Formula  System  Functional  Remark  Electric field across the film thickness (negative when opposing the polarisation) [MV/cm]
(001)-oriented polar orthorhombic Hf$_{0.5}$Zr$_{0.5}$O$_2$ (space group Pca2_1) between short-circuited nitrogen-terminated TiN(111) electrodes  8 cation planes thick, ordered alloy, rock-salt TiN strained to fit the film, abrupt single-domain model, polarization counted from cubic fluorite, with 1 O added for each outermost cation at its top interface, polarized away from the top interface  r2SCAN+rVV10  not checked against measurements; an electrode reconstructed; sensitive to spin  3.3
(001)-oriented polar orthorhombic Hf$_{0.5}$Zr$_{0.5}$O$_2$ (space group Pca2_1) between short-circuited oxygen-terminated RuO$_2$(100) electrodes  8 cation planes thick, ordered alloy, rutile RuO2 strained to fit the film, abrupt single-domain model, polarization counted from cubic fluorite, with 1/2 O added for each outermost cation at its top interface, polarized toward the top interface  PBEsol on r2SCAN+rVV10 geometries  not checked against measurements  2.5
tetragonal BaTiO$_3$(001) thin film (space group P4mm) with platinum (001) top and bottom electrodes shorted together  17 cation planes thick, ending in BaO, fcc Pt strained to fit the film, abrupt single-domain model  self-consistent HSE06 on r2SCAN+rVV10 geometries  not checked against measurements; a hybrid is unreliable in the metal  1.5
shorted metal-ferroelectric-metal structure of Pca2_1 Hf$_{0.5}$Zr$_{0.5}$O$_2$(001) with W(110) as top and bottom electrodes  8 cation planes thick, ordered alloy, bcc W strained to fit the film, abrupt single-domain model, polarization counted from cubic fluorite, with V in place of all the outermost cations and 1/2 O added for each outermost cation at its top interface, polarized toward the top interface  r2SCAN+rVV10  not checked against measurements; sensitive to spin  5.2